formula & symmetry & functional & remark & E_mix (ref. Nb3Pd and Hf3Pd, both Cmmm) [meV atom⁻¹] \\
\hline
orthorhombic Hf3Nb3Pd2 & Immm, #71 & r2SCAN meta-GGA & doubtful: the cell and its end members may not have kept one structure & 47.92 \\